Calculated properties

OFR2 gives the Ga_Au defect in tetragonal Au2In3Sb (P-4m2, tetragonal) (sublattice concentration 1/8) (remark: doubtful: it includes the strain energy of another functional's geometry) a substitution energy E_sub of 0.92 eV.

HSE06+D3(BJ) predicts that the As_Te defect (site 1 of 2) in monoclinic SnPtS3Te (Cm, monoclinic) (sublattice concentration 1/4) (remark: doubtful: it includes the strain energy of another functional's geometry) has a substitution energy E_sub of 0.67 eV.

PET-OMat-S (machine-learned potential) predicts that the Zn_Al defect (site 4 of 6) in monoclinic Ru2NiAgAl6 (C2, monoclinic) (sublattice concentration 1/18) has a substitution energy E_sub of 0.57 eV.

r²SCAN predicts that In substituting for V in Ba2VS4 (P21/m) (1 in 4) has a substitution energy E_sub of 1.08 eV.